DFT results

Crystal  Symmetry  Case  Functional  Remark  Result
SnGe4S3Te2  R3m  +2.4% biaxial strain in the (0001) plane  TPSS  doubtful  harmonic average of the effective mass of holes over crystal directions 0.392 m_e
Ga$_7$As$_4$Sb$_3$  R3, No. 146  -  DFT-PBEsol  -  compression modulus 61 GPa